Computed values

## lanthanum- and aluminum-doped Pca2_1 Hf<sub>0.5</sub>Zr<sub>0.5</sub>O<sub>2</sub> with the two dopants on 6.25% and 6.25% of the cation sites respectively and 3.12% of the O sites vacant for charge compensation, fully relaxed, one Hf<sub>14</sub>Zr<sub>14</sub>La<sub>2</sub>Al<sub>2</sub>O<sub>62</sub> SQS, lowest unconstrained polarization switching pathway found for 32 f.u.
r2SCAN+rVV10 results
remark: the polar phase is strongly distorted
volume per cation site (TS): 33.99 Å^3
calculated bandgap energy (at the transition state): 4.07 eV

## OH⁻ attack on Si(OH)<sub>3</sub>-H in water leading to Si–H cleavage, 3 additional explicit H₂O, etchant at 1 mol L⁻¹, associative reaction path
LC-ωPBE-D3(BJ)/SMD//B3LYP-D4 results
remark: this method missed its lab check
ΔG‡ at 25 °C (maximum rise in G from the reactants or any prior minimum): 52.0 kJ/mol
log10 of the reaction rate per bond in 1/s from the Eyring equation at 25 °C with 1 M etchant: 3.7

## amorphous In-Ga-Zn oxide (In:Ga:Zn = 2:1:1), O atom (bonded to 2 In and 2 Zn at 1.97 to 2.32 Å), defect-free, quenched sample 3
r2SCAN with semicore states results
remark: such values missed their lab check; a learned potential made the glass
nuclear quadrupole coupling constant C_Q of ¹⁷O: 1.25 MHz

## gaseous MgEt(OH), name: ethyl(hydroxo)magnesium
ωB97X-D3(BJ) results
centre-to-ligand Mg–C distance: 2.086 Å
magnesium–oxygen distance: 1.771 Å
C–Mg–O angle: 180 deg

## Al_Hf substitutional defect in the W(110)/m-HfO<sub>2</sub>(010)/W(110) heterostructure, interface 1, 3.0 Å from the electrode's outermost plane, site with 5 O neighbours, 9.4×10¹³ per cm²
LAK results
remark: one site in one model
change in the electrode's Bader electron count caused by the defect: -0.52
net Bader charge of the Al atom: 2.59 e

## ordinary Si–Si bond in the vicinity of the Si(001)/Si<sub>4</sub>O<sub>5</sub>N<sub>2</sub> interface, 1.0 Å into the Si from interface 1, total charge 0, reaction: Si-Si + NH3 → Si-NH2 + H-Si
r2SCAN+rVV10 results
remark: one path at one site in one model; not checked against measurements
ΔE‡ (forward): 2.35 eV
back-reaction barrier, E<sub>b</sub>,rev: 1.63 eV
energy of reaction (final minus initial state): 0.72 eV

## gaseous Zn(OiPr)2⁻, doublet, anion of: diisopropoxozinc
ωB97X-D3(BJ) results
center-to-ligand d<sub>min</sub>(Zn–O): 1.907 Å
longest centre–ligand distance r<sub>max</sub>(Zn–O): 1.920 Å
O–Zn–O angle: 116 deg

## free-standing Hf<sub>0.5</sub>Zr<sub>0.5</sub>O<sub>2</sub> slab (parent phase: monoclinic P21/c, orientation: (110), cation layers: 8), alternate-plane Hf/Zr ordering, with in-plane lattice relaxation, areas of the bulk-truncated slab, bare surfaces
r2SCAN+rVV10 results
remark: not checked against measurements; the k-mesh can miss a band edge
two-surface average ionization energy (IE): 6.08 eV
electron affinity averaged over both surfaces: 1.86 eV
calculated bandgap energy (counting any surface states): 4.22 eV